Calculated properties

HISS gives Si on C's site next to interstitial O in 4H-SiC (P63mc) (on the quasi-cubic site of C, net spin 1 μB at charge +3 and 0 μB at charge +2) (remark: one charge is never the lowest (negative U); such values missed their lab check) a vertical optical emission energy, conduction band to defect, charge +3 before capture of 2.83 eV and a vertical photoionisation energy for hole release from charge state +3 of 0.85 eV.
r2SCAN+rVV10 gives an O atom (bonded to C, and to Ga of the surface; O-C 1.25 Å, O-surface Ga 1.98 Å) of intact adsorbed Mo(CO)6 on clean β-Ga$_{2}$O$_{3}$(010) surface (θ = 0.73 nm⁻²) (remark: the surface is metastable, as it has a lower form) a height above the topmost non-hydrogen atom of the adsorbate-free surface of 1.2 angstrom.
HSE06 on r2SCAN geometries predicts that bulk AlP (F-43m) in which Sn substitutes for 6.25% of the Al (N_Sn = 1.5×10²¹ cm⁻³) (periodic dopants in charge state q = 0, undoped lattice parameters from r2SCAN, w/o SOC) (remark: not checked against measurements; the Fermi level is uncertain) has a Fermi energy measured from the bottom of the conduction band of 0.496 eV.
r2SCAN+rVV10 predicts that the reaction Si-H + H2S → Si-SH + H2 of one molecule with one Si-H bond in hydrogenated amorphous silicon, with 10% H (modelled as H12Si108) (at one 1.5 Å bond picked for a low product, with the attacked Si bonded to 1 H and 3 Si, and the leaving H to 1 Si, in the product) (remark: a learned potential made the glass) has a net Bader charge of the silicon atom under attack of 0.57 e and a q$_{Bader}$(S of the molecule) of -0.63 e.
rev-vdW-DF2 gives the band of the bend of OH bonded to Si (mixed with the motion of the slab's own bonds; Si-O stretch of OH bonded to Si; 2 modes per cell) at the reacting site before the step O-HfCl3* + H2O2 → O-HfCl2(OOH)* + HCl (earlier: HfCl4 binds at O-H and loses Cl as HCl) on α-cristobalite SiO2(101) with 4.9 single silanols per nm² (1.6 nm² cell) (remark: not checked against measurements; less sure, as it couples to atoms that were held) an infrared intensity per cell for polarization perpendicular to the surface of 130 km/mol.
binary-encounter-Bethe (BEB) theory on G0W0 levels//ωB97X-D3(BJ) predicts that gaseous SiCl2(NCO) (name: dichloro(isocyanato)silicon) (remark: not checked against measurements) has a total EI cross section (10 eV) of 0.0631 Å², a total EI cross section (12 eV) of 0.264 Å², a total EI cross section (15 eV) of 1.59 Å², a total EI cross section (20 eV) of 4.64 Å², a total EI cross section (30 eV) of 9.13 Å² and a total EI cross section (50 eV) of 13.0 Å².
r2SCAN predicts that an O vacancy with 2 N in place of 2 O beside it near the interface of amorphous Al2O3 on β-Ga2O3(-201) (1.1 Å inside β-phase Ga$_{2}$O$_{3}$ from interface #1) (remark: one site in one model; involves a charge at which two N have bonded as N2 or its anion; the defect moves or rebonds away from this site; includes a wider rearrangement of the stack; the same calculation in HSE06 missed its lab check) has an E(+6/+4) − E$_{V}$(β-Ga$_{2}$O$_{3}$) of 0.90 eV.
r2SCAN with semicore states gives a Zn atom (bonded to 4 O at 1.92 to 2.00 Å) (the highest in coupling of 3 such) in amorphous InZnO_x (In/Zn = 1/5) (quenched sample no. 6, free of defects) (remark: such values missed their lab check; a learned potential made the glass) a QCC C_Q for Zn-67 of -9.0 MHz.
RPBE//rev-vdW-DF2 gives the reaction Ni(tmeda)Cl2* + Al(CH3)3* → Ni(tmeda)Cl* + Al(CH3)3Cl* on Ni(111) (tmeda: tetramethylethylenediamine) (remark: the path may rise further; only an estimate, as no saddle converged) a transition-state energy relative to the separately adsorbed reactants of 0.06 eV.
PBEsol predicts that calcium-doped wurtzite ZnO (8.33% of cation sites) ((0001) film, +1% biaxial strain, one Zn$_{44}$Ca$_{4}$O$_{48}$ SQS, lowest-barrier unconstrained switching path found, 48 f.u.) (remark: not checked against measurements) has a ferroelectric switching energy barrier of 48.7 meV per formula unit.
RPBE ΔSCF on r2SCAN+rVV10 geometries gives an N atom (in C2H6N; bonded to 2 C, and to Al of the surface) of reacted Sn(NMe2)4 (split into C6H18N3Sn (on Al) and C2H6N (on Al)) on bare Al(111) (coverage 0.91 per nm²) (remark: its lab check passed, but had no case like this; other products may be lower) a N 1s binding energy (referenced to the Fermi level, calibrated to one measured line) of 397.55 eV.
r2SCAN gives hexagonal Laves phase YOs$_{2}$ (remark: not checked against measurements; the phonons aren't converged; the lattice has imaginary phonons at 295 K in one or more functionals) a ρλ along the a axis at constant λ of 12.7 ×10⁻¹⁶ Ω m², a ρ₀λ product along c (constant mean free path approximation) of 7.81 ×10⁻¹⁶ Ω m² and a direction-averaged ρ₀λ product (constant mean free path approximation) of 10.5 ×10⁻¹⁶ Ω m².
PBEsol ΔSCF on r2SCAN+rVV10 geometries gives a Si atom (bonded to 4 C) of intact adsorbed SiMe4 on clean β-Si$_{3}$N$_{4}$(0001) surface (θ = 0.67 nm⁻²) (remark: its lab check passed, but had no case like this; the surface is metastable, as it has a lower form; at best metastable, as a reacted form is lower) a Si 2p3/2 BE (vs. E$_{vac}$ of the adsorbate-free surface, one-point calibration to experiment) of 106.63 eV and a ΔBE(Si 2p3/2) vs. the substrate peak of -0.10 eV.
harmonic transition-state theory on optB88-vdW//rev-vdW-DF2 predicts that Si$_{3}$H$_{8}$* → SiH$_{3}$SiH$_{2}$SiH$_{2}$* + H* on Si-terminated C54-TiSi$_{2}$(111) with preadsorbed CH$_{3}$CH(CH$_{3}$)O at 4.4 nm⁻² (1.36 nm² surface supercell) (remark: the same calculation in rev-vdW-DF2 missed its lab check on clean surfaces' barriers; the surface itself rearranges; the layer rearranges into a lower form than its reference; an adsorbed state may be short-lived; it may split as it lands; the layer has a lower arrangement that the search missed; the saddle has no imaginary mode on a rigid slab; counts from the reactant's rearranged layer; the top may be too high, as its layer is in a higher form than the reactant's; the search may have missed a lower arrangement of the layer; the barrier may be too low, as DFT didn't follow the whole path) has a log10 of the rate constant of the forward reaction in s⁻¹ at 200 °C of -14.1, a log10 of the rate constant of the forward reaction in s⁻¹ at 300 °C of -10.1 and a log10 of the rate constant of the forward reaction in s⁻¹ at 400 °C of -7.3.
rev-vdW-DF2 gives the band of the rock of CH2 bonded to C and Ru (mixed with the rock of CH3 bonded to C; twist of CH2 bonded to C and Ru; the lower in wavenumber of 2 such; one mode per cell) at the reacting site after the step Ru(dmbd)(CO)3 → Ru(dmbd)(CO)2* + CO* (dmbd = 2,3-dimethylbutadiene) on clean W(110) surface (1.1 nm² supercell) (remark: not checked against measurements; the product may have lower forms) an infrared intensity per cell for polarization perpendicular to the surface of 0.2 km/mol.
PBEsol gives interstitial P in Cu2O (Pn-3m) (in the lowest form on its migration path) (remark: a rival form or path lies close; not checked against measurements) a minimum principal component of the elastic dipole tensor, charge state +1, Fermi level at the valence band maximum (positive for expansion) of 8.6 eV, an intermediate principal double-force moment of the defect (elastic dipole, positive = expansive), charge +1, Fermi level at the top of the valence band of 9.0 eV and a largest eigenvalue of the defect force-dipole tensor at charge +1, with the Fermi level at the valence band edge (positive when the defect expands the lattice) of 9.3 eV.
r2SCAN-D4//ωB97X-D3(BJ) gives the oxidative addition reaction RhCl₃ + Cl₂ → RhCl₅ in the gas phase (remark: the same calculation in ωB97M-V missed its lab check on activation energies; a ground state's spin is unsure; spin-contaminated) an activation enthalpy at 298 K relative to the separated reactants on the singlet surface of -20.1 kJ/mol.
transition-state theory on PBEsol with r2SCAN+rVV10's prefactor predicts that a lone Sn ad-atom on Rh(100) (remark: the same calculation in r2SCAN+rVV10 missed its lab check on barriers) has an adatom hop rate per path along the easy diffusion direction at 25 °C of 0.70 s⁻¹, an adatom hop rate per path along the easy diffusion direction at 100 °C of 240 s⁻¹, an adatom hop rate per path along the easy diffusion direction at 250 °C of 180000 s⁻¹ and an adatom hop rate per path along the easy diffusion direction at 400 °C of 7.3e+06 s⁻¹.
rev-vdW-DF2 gives HCHO adsorbed on CH$_{3}$-precovered Ru(0001) with 5.9 CH$_{3}$ per nm² (1.02 nm² surface supercell) a shortest C-Ru distance (adsorbate C, surface Ru) of 2.14 angstrom, a shortest O-Ru distance (adsorbate O, surface Ru) of 2.10 angstrom, an intra-adsorbate C–H bond length of 1.10 angstrom and an intra-adsorbate C–O bond length of 1.42 angstrom.
DD-RSH-CAM predicts that Al-site Ba ($\mathrm{Ba_{Al}}$) in Ga$_{3}$AlP$_{4}$ (gallium aluminum phosphide) (P-43m) (alloy with an ordered atomic arrangement) has a distance between Ba and its nearest neighbor P in the +1 charge state of 2.81 angstrom, an off-center distance of the Ba dopant, charge state +1 of 0.91 angstrom, a distance between Ba and its nearest neighbor P in the 0 charge state of 2.83 angstrom, an off-center distance of the Ba dopant, charge state 0 of 0.82 angstrom, a distance between Ba and its nearest neighbor P in the -1 charge state of 2.88 angstrom and an off-center distance of the Ba dopant, charge state -1 of 0.61 angstrom.
RPBE//rev-vdW-DF2 gives the reaction MoF3* → MoF2* + F* on Mo/Si-terminated tetragonal MoSi2(110) (remark: this method puts whole depositions too far uphill) a reaction energy at infinite separation of the adsorbed species of 0.19 eV.
r2SCAN predicts that an O atom (bonded to 3 In and 1 Ga; 2.97 Å from the defect) at an O vacancy (charge +2; the missing O was bonded to 2 In and 1 Ga; nearest metals In at 2.2 Å, In at 2.2 Å, Ga at 2.9 Å, In at 3.1 Å and Ga at 3.2 Å) in amorphous InGaO_x (In/Ga = 2/1) (remark: not checked against measurements; a learned potential made the glass; without the cell's charged background, about 0.2 eV higher per unit of positive charge; with the core hole its sign may differ) has an O 1s binding energy shift in the initial-state approximation, relative to the O mean in the pristine film of 0.48 eV and an initial-state O 1s core-level binding energy shift relative to the same atom in the defect-free structure of 0.35 eV.
harmonic transition-state theory on rev-vdW-DF2 gives *CH$_{3}$C(CH$_{2}$)(CH$_{3}$)NH$_{2}$ → *CH$_{3}$C(CH)(CH$_{3}$)NH$_{2}$ + *H over Co(0001) (remark: this method missed its lab check on barriers) a log10 of the rate constant of the forward reaction in s⁻¹ at 200 °C of 10.2, a log10 of the rate constant of the forward reaction in s⁻¹ at 300 °C of 10.7, a log10 of the rate constant of the forward reaction in s⁻¹ at 400 °C of 11.1 and a 300 °C reverse rate constant per site at unit coverages, log10(k/s⁻¹) of 7.4.
r2SCAN on r2SCAN+rVV10 geometries gives one Kr atom in non-crystalline Al$_{3}$O$_{3}$N (lowest-energy site in one cell, centered 2.1 Å from the nearest atom of the pristine glass, shortest contact Kr–Al 2.51 Å) (remark: not checked against measurements; a learned potential made the glass; bonds of the glass change) a dissolution energy (referenced to the free gas, negative if favorable) of 3.68 eV.
RPBE ΔSCF on r2SCAN+rVV10 geometries gives a surface Ta atom (bonded to 10 Ta, and to 2 O of the adsorbate; 0.1 Å above the adsorbate-free surface's top heavy atom) beside intact adsorbed HCOOH on clean Ta(110) surface (θ = 0.81 nm⁻²) a Ta 4f7/2 binding energy (referenced to the Fermi level, calibrated to one measured line) of 22.34 eV and a ΔBE(Ta 4f7/2) vs. the substrate peak of 0.77 eV.
r2SCAN gives an O atom (bonded to 3 Ga; 2.73 Å from the defect) at an O vacancy with one H 2.0 Å away (charge -1; as H on metal; the missing O was bonded to 3 Ga; the metals nearest to the vacant site are Ga at 1.2 Å, Ga at 1.5 Å, Ga at 2.9 Å, Ga at 3.3 Å and Ga at 3.5 Å) in amorphous Ga-Zn oxide (Ga:Zn = 5:1) (remark: such values missed their lab check; a learned potential made the glass; metals trap two of the electrons; includes a lasting rearrangement of the glass) a ¹⁷O quadrupolar coupling constant C_Q of 5.94 MHz and an EFG asymmetry parameter η of 0.27.
PBEsol ΔSCF on r2SCAN+rVV10 geometries predicts that an F atom (bonded to C; F-C 1.36 Å; one of 4 alike) of intact adsorbed hexafluorobutadiene on clean Cu(111) surface (θ = 1.14 nm⁻²) (remark: not checked against measurements) has a ΔE$_{B}$(F 1s) + Φ(adsorbate-free surface), relative to gaseous C$_{4}$F$_{6}$ F bonded to C at 1.31 Å of -3.97 eV.
r2SCAN predicts that an O atom (bonded to 1 In and 2 Ga; 2.70 Å from the defect) at an O vacancy (charge 0; the missing O was bonded to 1 In, 1 Ga and 1 Zn; nearest metals In at 2.3 Å, Zn at 2.3 Å, Ga at 2.6 Å, Ga at 2.6 Å and Zn at 3.2 Å) in non-crystalline In–Ga–Zn oxide with [In]:[Ga]:[Zn] = 1:4:1 (remark: not checked against measurements; a learned potential made the glass; it may ionize in a larger cell; includes a lasting rearrangement of the glass; with the core hole its sign may differ) has an O 1s binding energy shift in the initial-state approximation, relative to the O mean in the pristine film of -0.12 eV and an initial-state O 1s core-level binding energy shift relative to the same atom in the defect-free structure of -0.27 eV.
RPBE//r2SCAN+rVV10 predicts that the etch step (*Ge)(*GeH)2Ge• + XeF2(g) → (*Ge)(*GeH)2GeF + XeF(g) (the dangling bond taking F from XeF2) on (110)-oriented germanium in which every top surface atom carries one H atom (1.36 nm² supercell) (remark: r2SCAN+rVV10 missed its lab check on barriers; no saddle was found; other bonds change too; semilocal DFT tends to lower or remove radicals' barriers; the barrier from the intact adsorbed state is unknown) has an overall energy barrier (largest increase from any state to a subsequent one, including desorption) of 2.08 eV.
r2SCAN+rVV10//rev-vdW-DF2 gives NiCl* on NiSi$_{2}$(111) (Si-terminated) with 15.6 Ni per nm² pre-adsorbed (1.15 nm² surface supercell) (remark: the same calculation in rev-vdW-DF2 missed its lab check on clean surfaces) a formation energy, ΔE$_{form}$, using solid Ni, HCl gas and H$_{2}$ gas as references of -0.97 eV and a change in adsorbate binding energy from the clean surface (positive = weakened, negative = strengthened) of 0.45 eV.
PBEsol ΔSCF on r2SCAN+rVV10 geometries predicts that a C atom (in a molecule with no bond to the surface; bonded to 4 C; C-C 1.51 to 1.54 Å) of intact adsorbed 2,2,6,6-tetramethyl-3,5-heptanedione (enol) on hydroxylated alpha-phase Al$_{2}$O$_{3}$ (0001) with 15.3 × 10¹⁴ bridging OH groups per cm² (θ = 0.73 nm⁻²) (remark: not checked against measurements) has a core-level C 1s binding-energy shift (relative to C bonded to 4 C in gaseous Hthd, 1.51, 1.53, 1.54 and 1.54 Å from its heavy neighbours) of -0.35 eV.
LAK on r2SCAN geometries gives a Ga atom (bonded to 4 O; 3.34 Å from the defect) at interstitial H (charge +1; as a hydroxyl; nearest metals In at 2.5 Å, In at 2.5 Å, In at 2.6 Å, In at 3.1 Å and Ga at 3.3 Å) in non-crystalline In–Ga–Zn oxide with [In]:[Ga]:[Zn] = 3:2:1 (remark: such values missed their lab check; a learned potential made the glass) a ⁷¹Ga quadrupole coupling constant (C_Q) of 21.3 MHz.